Simulation summary

Cl segregated to the Σ11 (113)[1$\bar{1}$0] symmetric tilt GB in face-centred cubic Ir, substituted for Ir, areal solute concentration 1.17 atoms/nm²; PBEsol+SOC + Landauer transport (remark: the same calculation in r2SCAN missed its lab check on pure metals' clean boundaries; may not be converged); increase in resistance-area product over the clean boundary: 0.061 fΩ m²; specific resistance: 0.389 fΩ m²; electron reflection coefficient R (mean): 43.0 %; area-normalized Landauer conductance: 1.106 ×10¹⁵ S/m²